Formula  Case  Theory  Remark  Electron energy at the peak of the ionization cross section [eV]
gaseous GeCl3(O2CH)  name: trichloro(formato)germane  binary-encounter-Bethe (BEB) theory on G0W0 levels//ωB97X-D3(BJ)  not checked against measurements  77
gaseous SeMe(NHtBu)  name: (tert-butylamido)(methyl)selenium  binary-encounter-Bethe (BEB) theory on G0W0 levels//ωB97X-D3(BJ)  not checked against measurements  69
gaseous AsH2(NHtBu)  name: (tert-butylamino)arsine  binary-encounter-Bethe (BEB) theory on G0W0 levels//ωB97X-D3(BJ)  not checked against measurements  70
gaseous GeH2(NMe2)  name: (dimethylamido)dihydridogermanium  binary-encounter-Bethe (BEB) theory on G0W0 levels//ωB97X-D3(BJ)  not checked against measurements  67
gaseous Si2HCl5  name: pentachlorodisilane  binary-encounter-Bethe (BEB) theory on G0W0 levels//ωB97X-D3(BJ)  not checked against measurements  68
gaseous SnEt4  name: tetraethyltin  binary-encounter-Bethe (BEB) theory on G0W0 levels//ωB97X-D3(BJ)  not checked against measurements  68
gaseous CH2  name: methylene  binary-encounter-Bethe (BEB) theory on G0W0 levels//ωB97X-D3(BJ)  not checked against measurements  72
gaseous Mg(NCO)2  name: bis(isocyanato)magnesium  binary-encounter-Bethe (BEB) theory on G0W0 levels//ωB97X-D3(BJ)  not checked against measurements  85
gaseous GeH2(tBu)  name: (tert-butyl)dihydridogermanium  binary-encounter-Bethe (BEB) theory on G0W0 levels//ωB97X-D3(BJ)  not checked against measurements  66
gaseous AlCl2  name: aluminium dichloride  binary-encounter-Bethe (BEB) theory on G0W0 levels//ωB97X-D3(BJ)  not checked against measurements  63
gaseous ClNO2  name: nitryl chloride  binary-encounter-Bethe (BEB) theory on G0W0 levels//ωB97X-D3(BJ)  not checked against measurements  90
gaseous BCl2I  name: dichloroiodoborane  binary-encounter-Bethe (BEB) theory on G0W0 levels//ωB97X-D3(BJ)  not checked against measurements  63